First-principles data

With r2SCAN+SOC, we obtain for the (101̄0) surface plane of Zr₆PdSe₂ in P6̄2m (6.4 Å film) a work function of 3.61 eV.
Calculations on the (100) surface of MgZn5O6 in C2/m (12.8 Å film) with HSE06 yield a mean distance to the nearest neighbour of 2.118 Å, a distance between the film's outermost nuclei of 10.69 Å and a shortest distance between two atoms of 2.104 Å.
With HSE06, we obtain for In substituting for Zn in PdAu₂Cu₂Zn₂ in C2/m (1 in 8) a density of states within about 0.4 eV of the Fermi level of 0.244 states/eV per atom.
With r2SCAN, we obtain for Hf₂CuAuZn₈ in Immm a density of states within about 0.4 eV of the Fermi level of 0.341 states/eV per atom and an energy of mixing from HfAuZn4 and HfCuZn4 in the P6/mmm structure of 2.577 meV/atom.
Calculations on the (100) surface plane of Hf₂Al in I4/mcm (6.8 Å film) with PBEsol yield a surface energy of 2.11 J/m².
With vdW-DF2, we obtain for Sn substituting for Al in AgCd₂AlS₄ in I4̄2m (1 in 4) (remark: doubtful: it includes the strain energy of another functional's geometry) a substitution energy of 3.06 eV.
With PET-OMat-S (machine-learned potential), we obtain for LaIrZn in P-62m a bulk modulus of 92 GPa.
Calculations on the (0001) surface plane of LaYO₃ in R3̄ (10.2 Å film) with HSE06 yield an electron affinity of 0.71 eV.